According to r2SCAN+rVV10, Al1 Cl6 In1 Pb1 (P312, no. 149) has an energy offset between the first and second valence bands of 0.85 eV.
At the r2SCAN+rVV10 level, Ba1 Na1 Nb1 S4 (P21/c, no. 14) shows an electric field gradient Vzz at Na of 0.64 ×10²¹ V/m², an EFG asymmetry parameter η at the Na site of 0.29, a Na quadrupolar coupling constant CQ (absolute value) of 1.62 MHz, a highest-frequency Na NQR line of 0.821 MHz, an electric field gradient Vzz at Ba of -5.55 ×10²¹ V/m² and an EFG asymmetry parameter η at the Ba site of 0.63.
At the DFT (r2SCAN) level, BaAu4In2Ga (R-3m) shows an absorption cross section per unit volume of a small sphere in water from 400 to 700 nm of 12 μm²/μm³ and an absorption cross section per unit volume of a small sphere in water from 700 to 1350 nm of 3.2 μm²/μm³.
At the r2SCAN+rVV10 level, Sb2 Sc3 Te1 (P63/mmc, no. 194) shows an interband contribution to ε2 at 0.5 eV of 34, an interband contribution to ε2 at 0.75 eV of 21, an interband contribution to ε2 at 1 eV of 13, an interband contribution to ε2 at 1.25 eV of 10, an interband contribution to ε2 at 1.5 eV of 8.9 and an interband contribution to ε2 at 2 eV of 9.6.